[HSE] Sc₂Pd₃Al in P3̄m1, point defect Al_Pd× (next to 1 Al, 6 Pd and 7 Sc), 48-atom cell: DOS near E_F (about ±0.4 eV) = 0.418 states/eV per atom
[GGA-PBEsol] Mg₂BN₂Br (001) surface in C2/c, 12.2 Å film: calculated minimum direct band gap = 3.074 eV
[r²SCAN] In7NP6 in Imm2, neutral P vacancy (site 2 of 3), 28-atom cell, from the pure elements: E_f = 2.53 eV
[SG4] MgIn₂ (101̄0) surface in P6̄2m, 9.7 Å film: work function φ = 3.60 eV
[r2SCAN+D3(BJ)] WSeTe in C2/m: mean spacing of neighbouring layers = 6.809 angstrom
[LDA] V2Ir3Zn in P4/mmm, Cu substituting for Zn, 1 in 4: DOS near E_F (about ±0.4 eV) = 0.880 states/eV per atom
[r²SCAN] Rh₅Zn, (101) slab, about 10 Å thick ({331} on the underlying cubic axes), with Co for the outermost Rh (remark: doubtful): work function φ = 4.38 eV
[HSE] Fe5WSi4, (110) film, about 8 Å thick (on the ordered crystal's own axes), with Os for the outermost Fe: DOS near E_F (about ±0.2 eV) = 0.296 states/eV per atom
[r2SCAN+SOC] Ta₅Pt in C2/m: DOS near E_F (about ±0.2 eV) = 0.604 states/eV per atom
[MEAM (force field)] Mn₈Co in I4/mmm (remark: not the ground state): isotropic shear modulus μ (Hill approximation) = 42.06 GPa, isotropic Young's modulus in the Voigt–Reuss–Hill (VRH) scheme = 115.0 GPa, elastic modulus C11 = 212.2 GPa, elastic modulus C12 = 88.90 GPa, elastic modulus C13 = 128.9 GPa, elastic modulus C33 = 172.6 GPa
[r²SCAN] Ba₃LaFe₂O₉ in P3̄m1, point defect Va_Fe×, 30-atom cell, from the pure elements (remark: doubtful): E_f = 8.20 eV
[MACE-MPA-0 (machine-learned potential)] V₂Mo₂Al₃ in R3̄m, point defect Va_Mo×, 28-atom cell, from the pure elements: E_f = 1.76 eV
[r²SCAN] delta-Al₃Ni₂ in P3̄m1, point defect Sn_Al (11-fold site), 1 in 18: DOS near E_F (about ±0.4 eV) = 0.253 states/eV per atom
[GGA-PBEsol] Ge6S3SeTe2 in Pm, neutral Ge vacancy (site 5 of 6), 24-atom cell: mean radial displacement of the defect's first coordination shell (positive outward) = 0.037 angstrom, maximum host-atom displacement = 0.407 angstrom
[r2SCAN+SOC] CdZn2STe2 in P3m1, (11-20) surface, 8.5 Å film (remark: doubtful: it includes the strain energy of another functional's geometry): surface energy per unit area = 0.33 J m-2
[r²SCAN] Ti₂RhCo₅ in I4/mmm, point defect Mn_Co (next to 8 Co and 4 Ti), 1 in 20 (remark: doubtful): spin polarisation in the vicinity of the Fermi level = -79.05 %, M_tot per cell = 23.64 Bohr magnetons
[HSEsol] Ba2AgSi in R3m, (11-20) surface, 9.1 Å film (remark: doubtful: it includes the strain energy of another functional's geometry): surface energy per unit area = 0.58 J m-2
[rSCAN] Cs₂SrSn₂S₄ in C2/m (remark: doubtful: it includes the strain energy of another functional's geometry): formation energy = -1.26 eV/atom
[rev-vdW-DF2] In₅Te₂SeS₂ (112̄0) surface in R3̄m, 4.1 Å film (remark: doubtful): DOS near E_F (about ±0.2 eV) = 0.112 states/eV per atom
[r²SCAN] RhCu₄Al₅, (110) slab, about 9 Å thick ({310} on the underlying cubic axes): work function φ = 4.30 eV
[HSE] SrPbTeO6 in P312, neutral O vacancy, 27-atom cell, from the pure elements: E_f = 2.33 eV
[SevenNet-l3i5 (machine-learned potential)] KInCl₃ in R3: isotropic shear modulus μ (Hill approximation) = 4.11 GPa, isotropic Young's modulus in the Voigt–Reuss–Hill (VRH) scheme = 11.15 GPa, elastic modulus C11 = 20.42 GPa, elastic modulus C12 = 14.62 GPa, elastic modulus C13 = 9.18 GPa, elastic modulus C33 = 14.63 GPa
[HSE] ordered In₀.₈₇₅Ga₀.₁₂₅P in Cm, point defect S_P (site 5 of 8), 1 in 16: calculated largest eigenvalue gap in the neighborhood of the Fermi level = 0.970 eV, calculated gap between the highest occupied and lowest unoccupied levels = 0.000 eV
[r2SCAN+rVV10] Li₂MgMnF₆ in R3, point defect Mg_Mn×, 40-atom cell: M_tot per cell = 15 Bohr magnetons, max. atomic spin moment m_s = 4.385 Bohr magnetons
[GGA-PBEsol] SrCaGe in F-43m, (110) surface, 10.4 Å film: electron affinity = 2.87 eV
[HSE] CoSn₄ (100) surface in P4/nbm, 12.4 Å film (remark: doubtful: it includes the strain energy of another functional's geometry): surface energy per unit area = 0.87 J m-2
[GGA-PBEsol] PtAgF₆ in P3̄1c: bulk modulus B_0 = 30 GPa
[GGA-PBEsol] AuSn₂Sb (101̄0) surface in R3̄m, 4.8 Å film: DOS near E_F (about ±0.2 eV) = 0.342 states/eV per atom
[LDA] Sr₆SiSn₂ in P31m, point defect Va_Sn×, 27-atom cell, from the pure elements (remark: doubtful: it includes the strain energy of another functional's geometry): E_f = 2.68 eV
[r2SCAN+rVV10] Ti₅O₂ (001) surface in C2/c, 13.4 Å film: DOS near E_F (about ±0.2 eV) = 0.679 states/eV per atom
[WC] CoCuInBi in Pmc21, (110) surface, 9.7 Å film (remark: doubtful): DOS near E_F (about ±0.2 eV) = 0.791 states/eV per atom
[LDA] RuO2 in C2/m, (001) surface, 10.8 Å film: work function φ = 5.81 eV; vs experiment: RuO2 (P42/mnm): work function 5 eV (approximate, electrode)